{"formula": "Ni3AuC", "sg": "Pm-3m", "case": "Ga substituting for Au, 1 in 8", "xc": "HSE06", "remark": "doubtful: the run may have ended in a false, metastable or unconverged electronic or spin state", "substitution energy [eV]": -1.9}
{"formula": "La4Ag3Zn", "sg": "P4/mmm", "case": "Au substituting for Zn, 1 in 4", "xc": "PBEsol", "substitution energy [eV]": -0.9}
{"formula": "LaAuSb", "sg": "P63/mmc", "case": "Pb substituting for Sb, 1 in 12", "xc": "r2SCAN+rVV10", "remark": "doubtful", "substitution energy [eV]": 1.0}
{"formula": "ScAuAl", "sg": "P-62c", "case": "Pd substituting for Au (next to 6 Al and 3 Sc), 1 in 12", "xc": "HSE06", "substitution energy [eV]": -1.1}
{"formula": "TaZn7", "sg": "Fm-3m", "case": "aluminum-for-zinc substitution (next to 12 Zn), 1 out of 28", "xc": "r2SCAN", "substitution energy [eV]": 0.0}
{"formula": "discandium carbide", "sg": "P-3m1", "case": "niobium-for-scandium substitution, 1 out of 18", "xc": "HSE06", "substitution energy [eV]": 0.4}
{"formula": "Nb2SSe3", "sg": "P-6m2", "case": "Sb substituting for Nb (site 1 of 3), 1 in 12", "xc": "HSE06+D3(BJ)", "substitution energy [eV]": 4.3}
{"formula": "Sc3VO7", "sg": "C2221", "case": "tin-for-vanadium substitution, 1 out of 4", "xc": "r2SCAN", "substitution energy [eV]": 4.9}
{"formula": "VRh6Al", "sg": "P4/mmm", "case": "copper-for-rhodium substitution (site 2 of 2), 1 out of 24", "xc": "HSE06", "substitution energy [eV]": 0.7}
{"formula": "La2Rh3ZnSi4", "sg": "P-4m2", "case": "Au substituting for Rh (5-fold site), 1 in 12", "xc": "HSE06", "substitution energy [eV]": 0.9}
{"formula": "Nb5Se4", "sg": "I4/m", "case": "gold-for-niobium substitution (12-fold site), 1 out of 15", "xc": "LDA", "remark": "doubtful: it includes the strain energy of another functional's geometry", "substitution energy [eV]": 0.8}
{"formula": "ZrIBr2", "sg": "Cmcm", "case": "Se substituting for Br, 1 in 16", "xc": "LDA", "remark": "doubtful: it includes the strain energy of another functional's geometry", "substitution energy [eV]": 0.6}
{"formula": "Pt5Al3", "sg": "Pbam", "case": "gold-for-platinum substitution (next to 5 Al and 7 Pt), 1 out of 20", "xc": "optB86b-vdW", "remark": "doubtful: it includes the strain energy of another functional's geometry", "substitution energy [eV]": 1.0}
{"formula": "In3Ga5Sb8", "sg": "P3m1", "case": "lead-for-gallium substitution (site 1 of 5), 1 out of 15", "xc": "HSE06", "remark": "doubtful: the k-mesh, or the interpolation on it, may be too coarse", "substitution energy [eV]": 1.1}
{"formula": "La3Ni7Cu2", "sg": "C2/m", "case": "silver-for-nickel substitution (6-fold site), 1 out of 21", "xc": "r2SCAN+rVV10", "remark": "doubtful: it includes the strain energy of another functional's geometry", "substitution energy [eV]": 0.6}
{"formula": "TiCu2Al", "sg": "Fm-3m", "case": "Si substituting for Al, 1 in 8", "xc": "HSE06", "substitution energy [eV]": 0.6}
{"formula": "YTl2InBr6", "sg": "R3", "case": "cadmium-for-thallium substitution (site 2 of 2), 1 out of 6", "xc": "HSE06", "remark": "doubtful: it includes the strain energy of another functional's geometry", "substitution energy [eV]": 1.6}
{"formula": "SrGe2O5", "sg": "C2/c", "case": "In substituting for Ge (6-fold site), 1 in 8", "xc": "r2SCAN", "substitution energy [eV]": 1.9}
{"formula": "CoNi6Cu", "sg": "P4/mmm", "case": "zinc-for-nickel substitution (next to 4 Co and 8 Ni), 1 out of 24", "xc": "PET-OMat-S (machine-learned potential)", "substitution energy [eV]": -0.2}
{"formula": "WNi4", "sg": "C2/m", "case": "gold-for-nickel substitution, 1 out of 24", "xc": "MACE-MPA-0 (machine-learned potential)", "substitution energy [eV]": 0.9}
{"formula": "Ti3InN", "sg": "R-3m", "case": "Ag substituting for Ti, 1 in 21", "xc": "HSE06", "remark": "doubtful: it includes the strain energy of another functional's geometry", "substitution energy [eV]": 1.9}
{"formula": "Ga8P2As3Sb3", "sg": "Pm", "case": "germanium-for-gallium substitution (site 1 of 8), 1 out of 16", "xc": "r2SCAN+D3(BJ)-ATM", "remark": "doubtful", "substitution energy [eV]": 1.4}
{"formula": "Hf5Mo5Ge6", "sg": "P321", "case": "silicon-for-germanium substitution (next to 2 Ge, 5 Hf and 4 Mo), 1 out of 12", "xc": "SG4", "remark": "doubtful: it includes the strain energy of another functional's geometry", "substitution energy [eV]": -0.4}
{"formula": "A15 Nb3Pt", "sg": "Pm-3n", "case": "Pb substituting for Nb, 1 in 24", "xc": "r2SCAN+rVV10", "substitution energy [eV]": 1.1}
{"formula": "Ti2Nb5Mo", "sg": "I4/mmm", "case": "hafnium-for-niobium substitution (14-fold site), 1 out of 20", "xc": "MS0", "remark": "doubtful: it includes the strain energy of another functional's geometry", "substitution energy [eV]": 0.1}
{"formula": "PbSn2S3", "sg": "P-3m1", "case": "indium-for-lead substitution, 1 out of 4", "xc": "HSE06", "remark": "doubtful: it includes the strain energy of another functional's geometry", "substitution energy [eV]": 0.3}
{"formula": "Ga7P2As2Sb3", "sg": "Cm", "case": "selenium-for-antimony substitution (site 1 of 3), 1 out of 9", "xc": "r2SCAN-L", "remark": "doubtful: it includes the strain energy of another functional's geometry", "substitution energy [eV]": -0.4}
{"formula": "Mg2PdZn5", "sg": "I4/mmm", "case": "copper-for-magnesium substitution, 1 out of 8", "xc": "MS1", "remark": "doubtful: it includes the strain energy of another functional's geometry", "substitution energy [eV]": 0.2}
{"formula": "Zr3C2Sn", "sg": "P63/mmc", "case": "Mo substituting for Zr (3-fold site), 1 in 18", "xc": "optB88-vdW", "remark": "doubtful: it includes the strain energy of another functional's geometry", "substitution energy [eV]": 2.1}
{"formula": "NaH2S2O4", "sg": "C2", "case": "As substituting for S (2-fold site), 1 in 8", "xc": "r2SCAN", "substitution energy [eV]": 1.0}
{"formula": "SnGeTe3", "case": "indium-for-germanium substitution in a sheet, 1 out of 6", "xc": "MS1", "remark": "doubtful: it includes the strain energy of another functional's geometry", "substitution energy [eV]": 0.0}
{"formula": "Sc2MoSi2", "sg": "P4/mbm", "case": "lutetium-for-scandium substitution, 1 out of 12", "xc": "r2SCAN", "substitution energy [eV]": 0.2}